First-principles data

crystal & space group & system & theory & remark & result & experiment \\
\hline
UPtAl & P-62m & neutral Pt vacancy (V_Pt) (next to 3 Al and 6 U), 27 atoms per supercell & HSE06 & - & electronic DOS in a window of about ±0.4 eV centered on the Fermi energy 0.480 states/eV per atom; spin polarization near the Fermi level -2.37 %; net magnetic moment of the simulation cell (spin only) 17.43 μB; maximum spin magnetic moment on a single atom 1.894 μB & - \\
Ti5Se2S2 & C2/m & - & r2SCAN & - & volumetric mass density 4.927 g/cm^3; mean NN distance 2.507 Å; cell length a 13.43 Å; lattice constant b 3.430 Å; cell parameter along the c axis 9.314 Å; β angle of the conventional unit cell 133.5 ° & - \\
chalcopyrite CdSiAs2 & I-42d & Se substituting for Si, 1 in 10 & HSE06 & - & calculated maximum gap around the Fermi energy 0.990 eV; calculated electronic gap between occupied and empty levels 0.990 eV & undoped CdSiAs2 (chalcopyrite, I-42d): band gap = 1.55 eV (at Γ) \\
Sr6ZnBi2 & P-62m & (10-10)-oriented surface, slab thickness = 15.3 Å & BEEF-vdW & - & vacuum work function 2.7 eV & - \\
CuPSe & Pnma & - & HISS & - & calculated bandgap energy 0.0 eV & - \\
CuGa2AsSe2 & Cmc21 & (010)-oriented surface, slab thickness = 10.3 Å & PBEsol & - & valence band maximum below the vacuum level 4.9 eV & - \\
Ti4Ta3NbC8 & P-1 & B dopant on a C site (B_C) (site 4 of 4), site fraction 1/16 & SOGGA11 & doubtful: it includes the strain energy of another functional's geometry & substitution energy E_sub 0.8 eV & - \\
Ta2MoSi2C5 & P3m1 & neutral Ta antisite on the Mo site (Ta_Mo), 40 atoms per supercell & HISS & - & electronic DOS in a window of about ±0.4 eV centered on the Fermi energy 0.294 states/eV per atom & - \\
Nb2Pt9Al & P4/mmm & - & TM & - & electronic DOS in a window of about ±0.4 eV centered on the Fermi energy 0.747 states/eV per atom & - \\
HfPt2Se3Te3 & Cm & - & HSE06+D3(BJ) & - & calculated E_g^dir 0.873 eV & - \\
Ti2MnTe6 & C2/m & 2D slab, 2-layer slab & HISS & - & calculated bandgap energy 0.0 eV & - \\
Hf3Cr2N5 & I4/mmm & - & r2SCAN+rVV10 & - & E_f -1.5 eV atom⁻¹ & - \\
GaAl7N8 & Fmm2 & neutral Al vacancy (V_Al) (site 2 of 4), 48 atoms per supercell & r2SCAN+D4 & doubtful: the moment doesn't fit the electron count, so bands are partly filled on this k-mesh & net magnetic moment of the simulation cell (spin only) 2.778 μB; maximum spin magnetic moment on a single atom 0.417 μB & - \\
In8Sn3 & C2/m & (100) surface, 15.3 Å film & GAM & - & calculated bandgap energy 0.0 eV & - \\
MgHf4Zn5 & P4/mmm & - & PBEsol & - & lowest optical-branch frequency at the BZ center (negative for an imaginary mode) 48.04 cm⁻¹ & - \\
Sc3IrO & Cmcm & neutral Ir antisite on the Sc site (Ir_Sc) (15-fold site), 30-atom supercell, referenced to the pure elements & MACE-MPA-0 (machine-learned potential) & - & E_form 1.8 eV & - \\
Ti3Pd4In2 & P-3m1 & - & MS-B86bl & - & electronic DOS in a window of about ±0.2 eV centered on the Fermi energy 0.805 states/eV per atom; spin polarization near the Fermi level 14.97 %; maximum spin magnetic moment on a single atom 0.734 μB & - \\
VMo2TaS8 & P-6m2 & - & HSE06+D3(BJ) & - & electronic DOS in a window of about ±0.4 eV centered on the Fermi energy 0.178 states/eV per atom; spin polarization near the Fermi level 9.45 %; maximum spin magnetic moment on a single atom 1.171 μB & - \\
CoSBr & C2/m & 2D slab, thickness 1 layer & HSE06 & - & electron affinity 4.4 eV & - \\
GdNi2O4 & I41/a & - & r2SCAN & - & electronic DOS in a window of about ±0.4 eV centered on the Fermi energy 0.387 states/eV per atom; spin polarization near the Fermi level -53.99 %; maximum spin magnetic moment on a single atom 6.749 μB & - \\
TaVW4 & P4/mmm & neutral Ta antisite on the W site (Ta_W) (next to 4 Ta, 1 V and 9 W), 24 atoms per supercell & HISS & - & electronic DOS in a window of about ±0.4 eV centered on the Fermi energy 0.497 states/eV per atom & - \\
SrPdP & I41md & - & PBEsol & - & bulk modulus B 86 GPa & - \\
HfZrCo2Ni2In2 & P-4m2 & - & HSE06 & - & V/N 16 Å^3/atom & - \\
Ca2CdAsSb & Cmc21 & (100) surface, 4.4 Å film & PET-MAD-S 1.6 (machine-learned potential) & - & γ_surf 0.7 J m-2 & - \\
Hf3Zr4TiN8 & R-3m & B dopant on a N site (B_N) (next to 3 Hf and 3 Zr), site fraction 1/16 & OFR2 & doubtful: it includes the strain energy of another functional's geometry & substitution energy E_sub 2.7 eV & - \\
Sn2S3Se & C2 & Sb substituting for S (site 2 of 2), 1 in 18 & PBEsol+SOC & - & net magnetic moment of the simulation cell (spin only) 0.995 μB; maximum spin magnetic moment on a single atom 0.302 μB; maximum on-site orbital magnetic moment (absolute value) 0.008 μB & - \\
Ag3Hg2In3Te2Se6 & P1 & - & HISS & - & direction-averaged hole mass m_h (harmonic mean) 0.223 m₀; alloy formation enthalpy from the P-4 parent compounds Ag3Hg2In3Te8 and Ag3Hg2In3Se8 9.606 meV per atom & - \\
Ir8Te3S9 & P1 & - & LDA & doubtful: it includes the strain energy of another functional's geometry & E_f -0.3 eV atom⁻¹ & - \\
La2AlSi & P21/m & (100)-oriented surface, slab thickness = 17.5 Å & HSE06 & - & calculated bandgap energy 0.0 eV & - \\
AlIn2Si3C3N3 & P31m & - & PBEsol & doubtful & direction-averaged hole mass m_h (harmonic mean) 0.626 m₀ & - \\
ScPt2In & Fm-3m & (110) surface, 6.9 Å film & PBEsol & - & vacuum work function 4.3 eV & - \\
In3BNP3 & Cm & - & MACE-MPA-0 (machine-learned potential) & - & V/N 19 Å^3/atom & - \\